First-principles data

Q: What does RPBE ΔSCF on r2SCAN+rVV10 geometries give for a surface Ru atom (bonded to O and 9 Ru, and to N of the adsorbate; 1.1 Å below the adsorbate-free surface's top heavy atom; one of 2 alike) beside the adsorbed product of the step N2H4 → NHNH2* + H* (N2H4 dissociates at a bond to H) on Ru(0001), with a quarter layer of O in hcp hollows (2×2) (coverage 0.99 per nm²) (remark: the product may have lower forms)?
A: The core-level Ru 3d5/2 binding energy (from the Fermi level, calibrated to one measured line) is 280.31 eV and the core-level Ru 3d5/2 binding-energy shift (relative to the substrate's own line) is 0.31 eV.

Task: estimate the r2SCAN ΔSCF on r2SCAN+rVV10 geometries result for a surface Ru atom (bonded to 6 Al and 4 Ru, and to Cl of the adsorbate; 0.1 Å above the adsorbate-free surface's top heavy atom; one of 2 alike) beside reacted AlMe2Cl (split into C2H6Al (on Ru) and Cl (on Al and Ru)) on clean (110) surface of RuAl (adsorbed at an areal density of 1.00/nm²) (remark: its lab check passed, but had no case like this; its calibration, in a metal, may not carry over; other products may be lower).
Answer: core-level Ru 3d5/2 binding energy (from the Fermi level, calibrated to one measured line) 278.61 eV